## Co4NiAg3 (Pmm2), Au substituting for Ni, 1 in 4
r2SCAN results
lattice constant a: 2.641 Å
lattice constant b: 8.540 Å
lattice constant c: 4.888 Å
mean distance from the doped site to its 10 nearest neighbours: 2.679 Å
change in volume per atom: 1.853 %

## Cd$_{4}$ZnS$_{3}$Se$_{2}$ (Cm), neutral interstitial H atom, 30-atom cell, chemical potentials of the pure elements
LDA results
remark: doubtful: it includes the strain energy of another functional's geometry
formation energy: 1.26 eV

## MgHgZn2Te3Se (P1)
r2SCAN results
volume: 29.8 Å³/atom

## gold gallium tin antimonide (Au$_{4}$GaSnSb$_{2}$) (I4/mmm), (100) facet, 14.0 Å thick film
r2SCAN results
surface energy: 0.45 J/m2

## sodium strontium lanthanum sulfide (NaSr$_{2}$LaS$_{4}$) (P2/m), neutral missing Sr atom (site 1 of 2), 32-atom cell, chemical potentials of the pure elements
r²SCAN+rVV10 results
formation energy: 7.81 eV

## Hf$_{2}$FeIr intermetallic (Fm$\bar{3}$m), Co at the Fe position, substituted fraction x = 1/8
PET-OMat-S (machine-learned potential) results
substitution energy: -0.11 eV

## SrAg2Zn (R-3m), (11-20) surface, 4.5 Å film
r²SCAN+SOC results
surface energy: 0.72 J/m2

## AuAg$_{4}$CuSn$_{4}$ intermetallic (Pm)
TPSS results
density of states within about 0.4 eV of the Fermi level: 0.332 states/eV per atom

## Mg$_{3}$SeS$_{2}$ (Pm)
PET-OMAD-S+D3(BJ) (machine-learned potential) results
energy of mixing from MgSe and MgS in the R3m structure: 6.367 meV/atom

## Fe$_{6}$MnCo$_{2}$ intermetallic (R$\bar{3}$)
LDA results
remark: doubtful: it includes the strain energy of another functional's geometry
formation energy: 0.08 eV/atom

## tantalum aluminum carbide (Ta$_{2}$AlC) (R3m), (11$\bar{2}$0) facet, 4.6 Å thick film
r2SCAN results
mean distance to the nearest neighbour: 2.249 Å
distance between the film's outermost nuclei: 3.059 Å
shortest distance between two atoms: 2.022 Å

## TiNb$_{2}$WAl$_{12}$ intermetallic (Cmm2), neutral W-on-Nb antisite (site 2 of 2), supercell of 48 atoms
HSE06 results
density of states within about 0.4 eV of the Fermi level: 0.134 states/eV per atom

## PtBi$_{2}$ (platinum dibismuthide) (Pnnm), (010) facet, 10.2 Å thick film
r²SCAN+SOC results
work function: 4.28 eV

## indium gallium aluminum antimonide (In$_{4}$GaAlSb$_{6}$) (Pmm2), Mg at the In position (site 2 of 4), substituted fraction x = 1/8
LDA results
remark: doubtful
density of states within about 0.4 eV of the Fermi level: 0.428 states/eV per atom

## Mo$_{4}$CrW$_{3}$Mn$_{4}$Al$_{4}$ (P$\bar{4}$3m)
SevenNet-0 (machine-learned potential) results
remark: not the ground state
shear modulus (Hill average): 44.63 GPa
Young's modulus (Hill average): 123.9 GPa
highest zone-centre vibration of the computed cell: 317.3 cm⁻¹
energy of mixing from MoCrMnAl and MoWMnAl in the F-43m structure: -5.771 meV/atom
Poisson's ratio (Hill average): 0.388
longitudinal speed of sound in a polycrystal: 5.050 km/s

## Cd$_{5}$Se$_{2}$Te$_{3}$ (Imm2)
HISS results
computed smallest direct gap: 1.637 eV

## strontium gold copper silicide (SrAuCuSi$_{2}$) (I$\bar{4}$m2), Zn at the Cu position, substituted fraction x = 1/5
r2SCAN results
density of states within about 0.4 eV of the Fermi level: 0.287 states/eV per atom

## rubidium potassium thallium chloride (RbKTl$_{2}$Cl$_{4}$) (P2/m), neutral Cl interstitial, supercell of 32 atoms
AM05 results
computed widest gap near the Fermi level: 2.963 eV
computed gap between filled and empty levels: 0.488 eV

## VFe$_{2}$Sn$_{2}$Pb intermetallic (Cmmm)
r2SCAN results
density: 8.537 g/cm³
mean distance to the nearest neighbour: 2.711 Å
lattice constant a: 5.385 Å
lattice constant b: 9.793 Å
lattice constant c: 4.479 Å
mean distance from Sn to its 6 nearest neighbours: 2.749 Å

## A-type yttrium oxide (P$\bar{3}$m1), (10$\bar{1}$1) facet, 11.1 Å thick film
SevenNet-l3i5 (machine-learned potential) results
surface energy: 1.45 J/m2
experiment: Y2O3 (cubic, Ia-3): mean surface energy = 1.66 J/m² (surface enthalpy)

## Ta2Rh2In (I4/mmm), (101) surface, 9.3 Å film
LDA results
density of states within about 0.2 eV of the Fermi level: 0.893 states/eV per atom

## CeMnNi$_{4}$ intermetallic (F$\bar{4}$3m), Y at the Ce position, substituted fraction x = 1/4
PBEsol results
lattice constant a: 6.840 Å
mean distance from the doped site to its 16 nearest neighbours: 2.867 Å
change in volume per atom: -0.240 %

## yttrium scandium indium nitride (Y$_{6}$ScInN$_{8}$) (P2/m), neutral Sc interstitial, supercell of 32 atoms
r2SCAN results
remark: doubtful: the result may have an error that comes from the set-up or the analysis
largest shift of a host atom: 2.031 Å

## Pb$_{6}$Se$_{3}$STe$_{2}$ (C2)
r2SCAN results
energy of mixing from Pb3S2Te and Pb3Se2Te in the Immm structure: 1.220 meV/atom